crystal  case  functional  remark  result
beta-Si3N4  substitutional Sc impurity at the Si site (ScSi), charge -1, atom: Si with 4 N at 1.66 to 1.75 Å, 3.0 Å from the defect  HSE06 ΔSCF on r2SCAN geometries  such values missed their lab check; the frozen core may make Si's shifts 10 to 20% too large  Si 2p core-level binding energy shift from the defect-free crystal -0.86 eV
hydrogenated amorphous silicon nitride (SiN:H) with 20% H (modelled as Si44N62H26)  one triplet O2 molecule, at one cell's bottleneck, in a ring of 9 Si and 9 N atoms, centred 1.79 Å from the nearest atom of the undisturbed glass, closest contact O to H 1.99 Å, at the transition state  r2SCAN+rVV10  the glass is a bond-switching model; the search can miss sites where the gas takes an electron or reacts; for the intact gas, which may also react with the glass  total Bader charge of the molecule -0.18 e; spin moment on the molecule normalized to the free-molecule value 0.92; separation of the bonded atoms in the molecule 1.239 Å; maximum displacement d_max of any glass atom 0.71 Å; glass-network distortion energy ΔE_dist 0.21 eV